Computed values

PBEsol on r2SCAN+rVV10 geometries gives Al substituting for Zr paired with an O vacancy at the 180° domain wall on (010) in polar orthorhombic (Pca2₁) ZrO2 (for a complex in the +1 charge state at (0, 0, 0) and (-0.25, -0.25, 0.25) of the nonpolar parent cell, one per 54 Å² of wall, 3-fold oxygen site, tetragonal distortion inverted, polar layers in registry, Pbca-like wall advancing as O moves through the cation plane) (remark: not checked against measurements; uncorrected for its images' field, which can attract the wall) a barrier to the wall stepping through the defect in the more favourable direction of 0.396 eV, an activation energy of the single wall step that crosses the defect, taken in the harder direction of 0.414 eV, an E_a for domain-wall motion past the defect (overall, easy direction) of 0.893 eV and an E_a for domain-wall motion past the defect (overall, hard direction) of 0.931 eV.
r2SCAN+rVV10 gives La dopant on the Zr site at the 180° (010) domain wall in orthorhombic Pca2_1 ZrO2 (tetragonal motif maintained across the boundary, polar layers not offset, defect with charge -1 at (0, 0, 0) in the paraelectric parent cell, 54 Å² of boundary per defect, boundary motion via O ions shifting inside their own cation tetrahedra) (remark: not checked against measurements; the wall slides freely from some places; uncorrected for its images' field, which can attract the wall) a barrier to the wall stepping through the defect in the more favourable direction of 0.156 eV, an activation energy of the single wall step that crosses the defect, taken in the harder direction of 0.161 eV, an E_a for domain-wall motion past the defect (overall, easy direction) of 0.306 eV and an E_a for domain-wall motion past the defect (overall, hard direction) of 0.397 eV.
LDA on r2SCAN+rVV10 geometries gives Li on the Al site at the 180° domain boundary on the (11-20) plane in wurtzite AlN (a-plane (armchair) inversion domain boundary, q = -2, one defect in every 107 Å² of boundary, no bowing during motion) (remark: not checked against measurements; uncorrected for its images' field, which can attract the wall) a barrier to the wall stepping through the defect in the more favourable direction of 1.601 eV, an activation energy of the single wall step that crosses the defect, taken in the harder direction of 1.601 eV, an E_a for domain-wall motion past the defect (overall, easy direction) of 2.086 eV and an E_a for domain-wall motion past the defect (overall, hard direction) of 2.086 eV.
HSE06 on r2SCAN+rVV10 geometries gives a vacancy on the O sublattice at the 180° ferroelectric domain wall on (010) in polar orthorhombic (Pca2₁) ZrO2 (sign-flipped tetragonal distortion, zero polar-layer shift, Pbca-like at the wall, q = +2, defect at x = 0.25, y = 0.75, z = 0.25 of the nonpolar parent cell, 3-fold O site, areal density 1/(54 Å²) on the wall, wall migration with oxygen passing through the plane of cations) (remark: not checked against measurements; uncorrected for its images' field, which can attract the wall) a barrier to the wall stepping through the defect in the more favourable direction of 1.011 eV, an activation energy of the single wall step that crosses the defect, taken in the harder direction of 1.107 eV, an E_a for domain-wall motion past the defect (overall, easy direction) of 1.172 eV and an E_a for domain-wall motion past the defect (overall, hard direction) of 1.173 eV.
PBEsol on r2SCAN+rVV10 geometries gives Er dopant on the Hf site at the 180° (010) domain wall in orthorhombic Pca2_1 Hf0.5Zr0.5O2 (Pbca-like wall with tetragonal mode reversed and polar layers in registry, layered cation order along c, q = -1, defect at (0, 0, 0) in the nonpolar parent cell, one defect per 53 Å² of wall, wall motion with O passing through the cation plane) (remark: not checked against measurements; uncorrected for its images' field, which can attract the wall) a barrier to the wall stepping through the defect in the more favourable direction of 0.810 eV, an activation energy of the single wall step that crosses the defect, taken in the harder direction of 0.846 eV, an E_a for domain-wall motion past the defect (overall, easy direction) of 0.810 eV and an E_a for domain-wall motion past the defect (overall, hard direction) of 0.846 eV.
r2SCAN on r2SCAN+rVV10 geometries gives Zr dopant on the Hf site at the 180° (010) domain wall in orthorhombic Pca2_1 HfO2 (with the tetragonal pattern reversed and the polar layers in register, which is locally Pbca, at +1% biaxial strain across the polar axis, charge 0, defect at (0, 0, 0) of the non-polar parent's cell, one defect per 53 Å² of wall, wall moving with oxygen crossing the cation plane) (remark: not checked against measurements) a barrier to the wall stepping through the defect in the more favourable direction of 0.900 eV, an activation energy of the single wall step that crosses the defect, taken in the harder direction of 0.905 eV, an E_a for domain-wall motion past the defect (overall, easy direction) of 0.904 eV, an E_a for domain-wall motion past the defect (overall, hard direction) of 0.905 eV and a barrier to domain-wall motion in the defect-free reference, same wall area of 0.898 eV.
PBEsol on r2SCAN+rVV10 geometries gives a vacancy of N at the 180° domain wall on (21-30) in wurtzite GaN (an IDB* with a kink every 2½ cells, whose step moves those kinks, charge +3, one defect per 87 Å² of wall) (remark: not checked against measurements; one structure has almost no gap; uncorrected for its images' field, which can attract the wall) a barrier to the wall stepping through the defect in the more favourable direction of 0.409 eV, an activation energy of the single wall step that crosses the defect, taken in the harder direction of 0.420 eV, an E_a for domain-wall motion past the defect (overall, easy direction) of 1.526 eV and an E_a for domain-wall motion past the defect (overall, hard direction) of 1.526 eV.
PBEsol on r2SCAN+rVV10 geometries predicts that a vacancy of O at the 180° domain wall on (010) in polar orthorhombic (Pca21) HfO2 (with the tetragonal pattern reversed and the polar layers in register, which is locally Pbca, charge 0, defect at (0.25, 0.75, 0.25) of the non-polar parent's cell, 3-fold O site, one defect per 53 Å² of wall, wall moving with oxygen crossing the cation plane) (remark: not checked against measurements) has a barrier to the wall stepping through the defect in the more favourable direction of 0.712 eV, an activation energy of the single wall step that crosses the defect, taken in the harder direction of 0.771 eV, an E_a for domain-wall motion past the defect (overall, easy direction) of 0.848 eV, an E_a for domain-wall motion past the defect (overall, hard direction) of 0.863 eV and a barrier to domain-wall motion in the defect-free reference, same wall area of 0.806 eV.
HSE06 on r2SCAN+rVV10 geometries gives tetragonal PbTiO3 with Sn replacing Ti at the 180° domain wall on (100) (pseudomorphic to SrTiO3, q = 0, defect coordinates (0.5, 0.5, 0.5) referred to the non-polar parent structure, defect coverage of one per 65 Å² of wall, planar wall displacement) (remark: not checked against measurements; may not be converged with the cell's length) a barrier to the wall stepping through the defect in the more favourable direction of 0.256 eV, an activation energy of the single wall step that crosses the defect, taken in the harder direction of 0.257 eV, an E_a for domain-wall motion past the defect (overall, easy direction) of 0.537 eV, an E_a for domain-wall motion past the defect (overall, hard direction) of 0.539 eV and a barrier to domain-wall motion in the defect-free reference, same wall area of 0.402 eV.
LDA on r2SCAN+rVV10 geometries predicts that Si on the Al site at the 180° domain boundary on the (10-10) plane in wurtzite AlN (zigzag IDB* held planar during migration, -2% biaxial strain normal to the polar axis, one defect in charge state +1 per 92 Å² of boundary) (remark: not checked against measurements; uncorrected for its images' field, which can attract the wall) has a barrier to the wall stepping through the defect in the more favourable direction of 4.122 eV, an activation energy of the single wall step that crosses the defect, taken in the harder direction of 4.251 eV, an E_a for domain-wall motion past the defect (overall, easy direction) of 4.142 eV and an E_a for domain-wall motion past the defect (overall, hard direction) of 4.251 eV.
PBEsol on r2SCAN+rVV10 geometries gives tetragonal BaTiO3 with a barium vacancy at a 180° domain wall on the (100) plane (pseudomorphic to SrTiO3, q = -2, defect coordinates (0, 0, 0) referred to the non-polar parent structure, defect coverage of one per 65 Å² of wall, planar wall displacement) (remark: not checked against measurements; uncorrected for its images' field, which can attract the wall) a barrier to the wall stepping through the defect in the more favourable direction of 0.376 eV, an activation energy of the single wall step that crosses the defect, taken in the harder direction of 0.392 eV, an E_a for domain-wall motion past the defect (overall, easy direction) of 0.392 eV and an E_a for domain-wall motion past the defect (overall, hard direction) of 0.392 eV.
HSE06 on r2SCAN+rVV10 geometries predicts that As on the N site at the 180° domain boundary on the (11-20) plane in wurtzite AlN (a-plane (armchair) inversion domain boundary, q = 0, one defect in every 107 Å² of boundary, no bowing during motion) (remark: not checked against measurements) has a barrier to the wall stepping through the defect in the more favourable direction of 1.781 eV, an activation energy of the single wall step that crosses the defect, taken in the harder direction of 1.781 eV, an E_a for domain-wall motion past the defect (overall, easy direction) of 2.225 eV, an E_a for domain-wall motion past the defect (overall, hard direction) of 2.225 eV and a barrier to domain-wall motion in the defect-free reference, same wall area of 2.017 eV.
LDA on r2SCAN+rVV10 geometries gives Sc substituting for Al paired with O substituting for N at the 180° domain wall on (21-30) in wurtzite AlN (an IDB* broken by a kink at every 2.5 cells, which steps forward by shifting these kinks along, carrying one defect of charge +1 on every 82 Å² of wall, placed at (0.333, 0.667, 0) and (0.333, 0.667, -0.5) in the cell of the non-polar parent) (remark: not checked against measurements; uncorrected for its images' field, which can attract the wall) a barrier to the wall stepping through the defect in the more favourable direction of 0.556 eV, an activation energy of the single wall step that crosses the defect, taken in the harder direction of 0.722 eV, an E_a for domain-wall motion past the defect (overall, easy direction) of 1.175 eV and an E_a for domain-wall motion past the defect (overall, hard direction) of 1.354 eV.
HSE06 on r2SCAN+rVV10 geometries gives Sc dopant on the Hf site at the 180° (010) domain wall in orthorhombic Pca2_1 Hf0.5Zr0.5O2 (wall preserving the tetragonal pattern and polar-layer registry, alternating cation layers stacked along c, defect of charge -1 at (0, 0, 0) in the nonpolar parent cell, one per 53 Å² of wall, oxygen shifting only within its metal tetrahedron as the wall advances) (remark: not checked against measurements; uncorrected for its images' field, which can attract the wall) a barrier to the wall stepping through the defect in the more favourable direction of 0.078 eV, an activation energy of the single wall step that crosses the defect, taken in the harder direction of 0.192 eV, an E_a for domain-wall motion past the defect (overall, easy direction) of 0.294 eV and an E_a for domain-wall motion past the defect (overall, hard direction) of 0.294 eV.
LDA on r2SCAN+rVV10 geometries predicts that Mg on the Al site at the 180° domain boundary on the (21-30) plane in wurtzite AlN (IDB*, kink density 1 per 2.5 cells, wall displacement via kink migration, charge -1, wall coverage one defect per 123 Å²) (remark: not checked against measurements; uncorrected for its images' field, which can attract the wall) has a barrier to the wall stepping through the defect in the more favourable direction of 1.158 eV, an activation energy of the single wall step that crosses the defect, taken in the harder direction of 1.165 eV, an E_a for domain-wall motion past the defect (overall, easy direction) of 1.527 eV and an E_a for domain-wall motion past the defect (overall, hard direction) of 1.562 eV.
LDA on r2SCAN+rVV10 geometries gives Ti on the Al site at the 180° domain boundary on the (11-20) plane in wurtzite AlN (a-plane (armchair) inversion domain boundary, q = +1, one defect in every 107 Å² of boundary, no bowing during motion) (remark: not checked against measurements; uncorrected for its images' field, which can attract the wall) a barrier to the wall stepping through the defect in the more favourable direction of 1.714 eV, an activation energy of the single wall step that crosses the defect, taken in the harder direction of 1.715 eV, an E_a for domain-wall motion past the defect (overall, easy direction) of 2.044 eV and an E_a for domain-wall motion past the defect (overall, hard direction) of 2.045 eV.